[HSE06 hybrid DFT] WS2, nanosheet: electron affinity = 3.50 eV
[r2SCAN meta-GGA] In2Ga2P3As in Cm: formation energy = -0.42 eV per atom
[DFT-LDA] MoCoAl10 in R-3, zinc-on-aluminum substitution (next to 9 Al and 3 Co), x_Zn = 10%: density of states within about 0.4 eV of the Fermi level = 0.364 states/eV per atom
[SCAN] Hf2TiGeO8 in P2 (remark: doubtful: it includes the strain energy of another functional's geometry): energy of mixing from HfTiO4 and HfGeO4 in the P2/c structure = -3.693 meV/atom
[B3LYP] La2ScInO6 in P21/c: computed band gap = 6.37 eV
[LDA+U] CrO3 in Ama2, chlorine-on-oxygen substitution (site 3 of 3), on 1 of 24 sublattice sites: net spin moment of the cell = 1 μB, largest spin moment on one atom = 0.557 μB
[r2SCAN meta-GGA] A15 Ti3Ir, cadmium-on-iridium substitution, x_Cd = 12.5%: lattice constant a = 5.025 Å, mean distance from the doped site to its 12 nearest neighbours = 2.896 Å, change in volume per atom = 1.540 %
[r2SCAN meta-GGA] Be2GaTi3 in P-3m1, (10-10) surface, 14.6 Å thick: work function = 3.54 eV
[PBE0@PBE] BiBr3 in P-31m, tellurium-on-bromine substitution, x_Te = 16.7% (remark: doubtful): computed widest gap near the Fermi level = 1.774 eV
[PBEsol0] Mg3ZnO4 in R-3m, neutral zinc-on-magnesium antisite defect (site 2 of 2), supercell size: 32 atoms: computed widest gap near the Fermi level = 5.656 eV, computed gap between filled and empty levels = 5.656 eV
[DFT (PBE)] YAl2In2N5 in R3m, neutral aluminum-on-indium antisite defect (site 2 of 2), supercell size: 40 atoms: computed widest gap near the Fermi level = 1.202 eV, computed gap between filled and empty levels = 1.202 eV
[PET-MAD-S 1.6 (machine-learned potential)] 2H-WTe2, nanosheet, layer count 1 (remark: doubtful: it includes the strain energy of another functional's geometry): formation energy = -0.07 eV per atom